With RPBE, we obtain for Mo3Al in Pm-3n, no. 223 (Cr3Si-type structure, in shear on (001) along [010], other stresses relaxed) a true shear stress τ at γ = 1.4% of 1.42 GPa, a true shear stress τ at γ = 3.5% of 3.53 GPa, a true shear stress τ at γ = 7% of 6.98 GPa, a true shear stress τ at γ = 10.5% of 10.3 GPa, a true shear stress τ at γ = 14% of 13.2 GPa and a true shear stress τ at γ = 17.5% of 15.8 GPa.
Calculations on ZnTe in F-43m, no. 216 (in shear on (111) along [1-10], other stresses relaxed) with PBEsol yield a true shear stress τ at γ = 21% of 3.12 GPa, a true shear stress τ at γ = 24.5% of 3.37 GPa, a true shear stress τ at γ = 28% of 3.54 GPa, a true shear stress τ at γ = 31.5% of 3.67 GPa, a true shear stress τ at γ = 35% of 3.72 GPa and a true shear stress τ at γ = 38.5% of 3.66 GPa.
With RPBE, we obtain for V2AlC in P6_3/mmc, no. 194 (MAX-phase structure, in shear on (0001) along [2-1-10], other stresses relaxed) a true shear stress τ at γ = 14.9% of 13.7 GPa, a true shear stress τ at γ = 15.8% of 13.2 GPa and a true shear stress τ at γ = 17.5% of 11.6 GPa.
With RPBE, we obtain for InP in P6_3mc, no. 186 (wurtzite structure, in shear on (10-10) along [-12-10], other stresses relaxed) a true shear stress τ at γ = 21% of 4.87 GPa, a true shear stress τ at γ = 24.5% of 5.17 GPa, a true shear stress τ at γ = 28% of 5.33 GPa, a true shear stress τ at γ = 31.5% of 5.32 GPa and a true shear stress τ at γ = 35% of 4.92 GPa.
With PBEsol, we obtain for SiC in P6_3mc, no. 186 (wurtzite structure, in shear on (0001) along [2-1-10], other stresses relaxed) a true shear stress τ at γ = 1.4% of 2.10 GPa, a true shear stress τ at γ = 3.5% of 5.22 GPa, a true shear stress τ at γ = 7% of 10.3 GPa, a true shear stress τ at γ = 10.5% of 15.0 GPa, a true shear stress τ at γ = 14% of 19.4 GPa and a true shear stress τ at γ = 17.5% of 23.2 GPa.
With r2SCAN, we obtain for CoSi2 in Fm-3m (fluorite-type structure, in shear on (111) along [1-10], other stresses relaxed) (remark: past the first instability in r2SCAN) a true shear stress τ at γ = 14% of 7.46 GPa, a true shear stress τ at γ = 17.5% of 9.03 GPa, a true shear stress τ at γ = 21% of 11.3 GPa, a true shear stress τ at γ = 24.5% of 13.7 GPa, a true shear stress τ at γ = 28% of 16.2 GPa and a true shear stress τ at γ = 31.5% of 19.0 GPa.
With RPBE, we obtain for SiO2 in P4_12_12, no. 92 (α-cristobalite structure, in shear on (010) along [100], other stresses relaxed) a true shear stress τ at γ = 42% of 11.3 GPa, a true shear stress τ at γ = 45.5% of 12.4 GPa, a true shear stress τ at γ = 49% of 13.6 GPa and a true shear stress τ at γ = 52.5% of 14.7 GPa.
With r2SCAN, we obtain for InAs in F-43m (in shear on (001) along [110], other stresses relaxed) a true shear stress τ at γ = 1.4% of 0.53 GPa, a true shear stress τ at γ = 3.5% of 1.34 GPa, a true shear stress τ at γ = 7% of 2.65 GPa, a true shear stress τ at γ = 10.5% of 3.87 GPa, a true shear stress τ at γ = 14% of 5.00 GPa and a true shear stress τ at γ = 17.5% of 5.97 GPa.